Calculations on C14H24N6O12S2Zn [P-1] with r²SCAN+rVV10 shifted to the HSE06 gap yield an index of refraction at 589 nm along a principal axis tilted 51° from a of 1.57, an index of refraction at 589 nm along a principal axis tilted 39° from a of 1.85 and an index of refraction at 35° to the b-axis for a wavelength of 589 nm of 2.11.

With r²SCAN shifted to the HSE06 gap, we obtain for Sc11Nb3O24 [P1] a RI at 589 nm (50° from the c axis) of 2.14, an index of refraction at 589 nm along a principal axis tilted 46° from a of 2.19 and an index of refraction at 38° to the b-axis for a wavelength of 589 nm of 2.19.

Calculations on NaLiSnSe2 [C2/m] with r²SCAN+rVV10 shifted to the HSE06 gap yield an index of refraction at 589 nm along a principal axis tilted 4° from a of 2.78, an index of refraction along b at a wavelength of 589 nm of 2.80 and a refractive index n for 589 nm light polarised almost normal to the a–b plane of 3.03.

With r²SCAN+rVV10 shifted to the HSE06 gap, we obtain for Cs3Tb2YSe6 [C2/m] a refractive index at 589 nm normal to the ab plane of 2.36, an a-axis refractive index at 589 nm of 2.45 and an index of refraction along b at a wavelength of 589 nm of 2.45.

Calculations on TiP2S6 [P4_2/m] with r²SCAN shifted to the HSE06 gap yield a refractive index perpendicular to the c axis at 589 nm of 3.25 and a refractive index n in the crystallographic c direction at λ = 589 nm of 4.30.

Calculations on RhGeF6 [P-1] with r²SCAN shifted to the HSE06 gap yield an index of refraction at 589 nm along a principal axis tilted 55° from a of 1.58, an index of refraction at 33° to the b-axis for a wavelength of 589 nm of 1.62 and a RI at 589 nm (49° from the c axis) of 1.64.

Calculations on Sr(VO)2(PO4)2·4H2O [Cc] with r²SCAN+U shifted to the HSE06 gap yield an index of refraction at 589 nm along a principal axis tilted 3° from a of 1.68, an index of refraction along b at a wavelength of 589 nm of 1.68 and a refractive index n for 589 nm light polarised almost normal to the a–b plane of 1.82.

With r²SCAN+rVV10 shifted to the HSE06 gap, we obtain for C24H18Cu2I2N4O3 [C2] an index of refraction along b at a wavelength of 589 nm of 1.90, an index of refraction at 589 nm along a principal axis tilted 38° from a of 2.06 and a RI at 589 nm (29° from the c axis) of 2.34.

As measured, Al2O3 (corundum, R-3c) has a refractive index of 1.763 (in the basal plane). As measured, Al2O3 (phase not stated) has a refractive index of 1.76 (at 589.3 nm, along c, 297 K). Calculations on Al2O3 [R3m] with r²SCAN shifted to the HSE06 gap yield a refractive index perpendicular to the c axis at 589 nm of 1.74 and a refractive index n in the crystallographic c direction at λ = 589 nm of 1.69.

With r²SCAN+U shifted to the HSE06 gap, we obtain for Co6OF11 [Amm2] an a-axis refractive index at 589 nm of 1.68, an index of refraction along b at a wavelength of 589 nm of 1.60 and a refractive index n in the crystallographic c direction at λ = 589 nm of 1.96.

Calculations on Na2GaTiCl6 [P1] with r²SCAN+U+rVV10 shifted to the HSE06 gap yield a refractive index nearly perpendicular to (100) at a wavelength of 589 nm of 1.89, a RI at 589 nm (36° from the c axis) of 1.93 and an index of refraction at 37° to the b-axis for a wavelength of 589 nm of 1.94.

Calculations on MgAl2TeSe3 [P1] with r²SCAN+rVV10 shifted to the HSE06 gap yield an index of refraction at 28° to the b-axis for a wavelength of 589 nm of 2.46, a refractive index nearly perpendicular to (100) at a wavelength of 589 nm of 2.46 and a RI at 589 nm (53° from the c axis) of 2.49.